Simulation summary

wurtzite AlN (P63mc), P on N's site, charge +1, spin 1/2, about C3v symmetry, nucleus: Al with 4 N at 1.90 to 1.91 Å, 3.1 Å from the atom with the most spin by PBEsol on HSE06 geometries => ²⁷Al quadrupolar coupling constant 1.17 MHz, spin-up minus spin-down electron count in the atom's Voronoi cell 0.003 electrons
alpha-aluminum(III) oxide, oxygen-site carbon next to interstitial hydrogen, charge 0, spin 1/2, about C1 symmetry, nucleus: Al with 5 O at 1.83 to 2.04 Å and 1 C at 2.08 Å, 2.08 Å from the atom with the most spin by DD-PBE0 on HSE06 geometries => ²⁷Al quadrupolar coupling constant -4.64 MHz, spin-up minus spin-down electron count in the atom's Voronoi cell 0.054 electrons